* rock-salt titanium monocarbide: revPBE electronic DOS in a window of about ±0.2 eV centered on the Fermi energy 0.147 states/eV per atom
* Pb₂ZrNbO₆ in P4/mmm, #123: PBEsol electronic DOS in a window of about ±0.2 eV centered on the Fermi energy 0.365 states/eV per atom
* silicon carbide in P6₃/mmc, #194: PBE electronic DOS in a window of about ±0.2 eV centered on the Fermi energy 0.113 states/eV per atom
* indium monosulfide in Fm3̄m, #225, on the lattice of InSe: WC electronic DOS in a window of about ±0.2 eV centered on the Fermi energy 0.544 states/eV per atom, mean Fermi velocity ⟨vF⟩ 7.138 10⁵ m/s
* ZrTaCoSi₂ in I4̄m2, #119, -3% biaxial strain in the (001) plane, other dimensions held: PBEsol electronic DOS in a window of about ±0.2 eV centered on the Fermi energy 0.750 states/eV per atom, spin polarization near the Fermi level 3.81 %, largest local magnetic moment (spin contribution) 0.998 μB
* aluminum antimonide in P4/nmm, #129: LDA (remark: doubtful) electronic DOS in a window of about ±0.2 eV centered on the Fermi energy 0.552 states/eV per atom, mean Fermi velocity ⟨vF⟩ 8.281 10⁵ m/s
* AgSbF₂Br₂ in P4mm, #99, +1% biaxial strain in the (001) plane: LDA (remark: doubtful: it relaxed to a cell whose proportions differ from the given one's by over 8%) electronic DOS in a window of about ±0.2 eV centered on the Fermi energy 0.093 states/eV per atom, strain energy 0.922 meV/atom, ⟨σ∥⟩ (tension positive) 0.739 GPa
* simple cubic arsenic: PBE (remark: doubtful) electronic DOS in a window of about ±0.2 eV centered on the Fermi energy 0.423 states/eV per atom
* copper monosulfide in P4₂/mmc, #131: WC electronic DOS in a window of about ±0.2 eV centered on the Fermi energy 0.377 states/eV per atom, mean Fermi velocity ⟨vF⟩ 6.450 10⁵ m/s
* HfTi2NiSi4 in Pm, -2% biaxial strain in the (010) plane: PBE electronic DOS in a window of about ±0.2 eV centered on the Fermi energy 0.515 states/eV per atom
* AgIn in P3m1, #156, +0.8% biaxial strain in the (0001) plane: SCAN (remark: doubtful: the k-mesh, or the interpolation on it, may be too coarse) electronic DOS in a window of about ±0.2 eV centered on the Fermi energy 0.322 states/eV per atom
* Co₃LaB in Pm3̄m, #221: PBE electronic DOS in a window of about ±0.2 eV centered on the Fermi energy 0.697 states/eV per atom, spin polarization near the Fermi level -50.70 %, largest local magnetic moment (spin contribution) 0.222 μB
* MoReS₂Se₂ in P6̄m2, #187, +1.5% biaxial strain in the (0001) plane, other dimensions held: LDA electronic DOS in a window of about ±0.2 eV centered on the Fermi energy 0.599 states/eV per atom
* germanium carbide in P6̄m2, #187: GFN1-xTB (tight binding) electronic DOS in a window of about ±0.2 eV centered on the Fermi energy 0.513 states/eV per atom, mean Fermi velocity ⟨vF⟩ 6.767 10⁵ m/s
* RuMoCN in P3m1, #156: PBEsol electronic DOS in a window of about ±0.2 eV centered on the Fermi energy 0.538 states/eV per atom
* AuSbAsCl in R3m: PBEsol electronic DOS in a window of about ±0.2 eV centered on the Fermi energy 0.657 states/eV per atom, mean Fermi velocity ⟨vF⟩ 4.905 10⁵ m/s
* SSnO₄ in Cmmm, #65: PBE electronic DOS in a window of about ±0.2 eV centered on the Fermi energy 0.133 states/eV per atom
* V₆FeAu in Pm3̄, #200: MS2 electronic DOS in a window of about ±0.2 eV centered on the Fermi energy 0.992 states/eV per atom
* SnGe in R-3m: PBE electronic DOS in a window of about ±0.2 eV centered on the Fermi energy 0.192 states/eV per atom, mean Fermi velocity ⟨vF⟩ 5.213 10⁵ m/s
* Ti₃Mn₃InSb in Amm2, #38: optB88-vdW (remark: doubtful) electronic DOS in a window of about ±0.2 eV centered on the Fermi energy 0.890 states/eV per atom, spin polarization near the Fermi level -14.56 %, largest local magnetic moment (spin contribution) 2.328 μB
* SrCuOSe in Cmcm: PBE electronic DOS in a window of about ±0.2 eV centered on the Fermi energy 0.253 states/eV per atom
* ScSbSeTe₂ in R3m, #160, -1% biaxial strain in the (0001) plane: LDA (remark: doubtful) electronic DOS in a window of about ±0.2 eV centered on the Fermi energy 0.026 states/eV per atom
* MoWO₅ in I4mm, #107: PBEsol electronic DOS in a window of about ±0.2 eV centered on the Fermi energy 0.398 states/eV per atom
* TaAl in Pm3̄m, #221: WC electronic DOS in a window of about ±0.2 eV centered on the Fermi energy 0.961 states/eV per atom, mean Fermi velocity ⟨vF⟩ 4.390 10⁵ m/s, total energy with respect to the CuPt structure type 150.3 meV/atom